Simulation summary

Formula; System; Method; Remark; Result
W_2/RuAl(110) (clean surface); lowest-energy geometry found, no chemical reaction with the support; DFT-PBEsol; the same calculation in r2SCAN+rVV10 missed its lab check; "binding energy per atom against isolated adatoms (positive if bound) 0.11 eV; energy to detach one atom as an isolated adatom 0.22 eV; energy per atom relative to the bulk metal 1.84 eV; binding energy per atom against free atoms (positive if bound) 7.30 eV"
Re6 cluster on Ir(111); lowest-energy geometry found, no chemical reaction with the support; r2SCAN+rVV10; this method missed its lab check; "binding energy per atom against isolated adatoms (positive if bound) 1.10 eV; energy to detach one atom as an isolated adatom 1.56 eV; energy per atom relative to the bulk metal 1.31 eV; binding energy per atom against free atoms (positive if bound) 6.65 eV; energy to split into adsorbed clusters of 4 and 2 atoms 2.45 eV; energy to split into adsorbed clusters of 3 and 3 atoms 1.94 eV"
Mn_4/GaN(101̄0) (clean surface); lowest-energy geometry found, no chemical reaction with the support; HSE06+D3(BJ)//r2SCAN+rVV10; "the same calculation in r2SCAN+rVV10 missed its lab check; the intact adatom is only metastable; a much lower form may have been missed; the flat form isn't level"; binding energy per atom against isolated adatoms (positive if bound) 0.18 eV